When WTa₃C₄ (C2/m, #12) (C2/m-type order, 46% pairs of dissimilar atoms) is calculated with PBEsol (remark: doubtful: it includes the strain energy of another functional's geometry), the energy difference ΔE with respect to the C2/m arrangement having 42% dissimilar-atom pairs is -0.683 meV atom⁻¹. We ran PBEsol on ordered Sc₀.₇₅In₀.₂₅N (C2/m, #12) (C2/m-type order, 46% pairs of dissimilar atoms) and found that its energy difference ΔE with respect to the C2/m arrangement having 42% dissimilar-atom pairs is 8.472 meV atom⁻¹. We ran RPBE on Mg3ZnO4 (C2/m) (C2/m order with 46% unlike pairs) and found that its energy difference ΔE with respect to the C2/m arrangement having 42% dissimilar-atom pairs is -0.512 meV atom⁻¹. When InLu₃N₄ (C2/c, #15) is calculated with PW91 (remark: doubtful: it includes the strain energy of another functional's geometry), the energy difference ΔE with respect to the C2/m arrangement having 42% dissimilar-atom pairs is -0.623 meV atom⁻¹. We ran MACE-MPA-0 (machine-learned potential) on ordered Ta₀.₇₅Nb₀.₂₅C (P2/m, #10) and found that its energy difference ΔE with respect to the C2/m arrangement having 42% dissimilar-atom pairs is 2.685 meV atom⁻¹. We ran LDA on ordered Hf₀.₇₅Zr₀.₂₅N (C2/c, #15) (remark: doubtful: it includes the strain energy of another functional's geometry) and found that its energy difference ΔE with respect to the C2/m arrangement having 42% dissimilar-atom pairs is -0.159 meV atom⁻¹.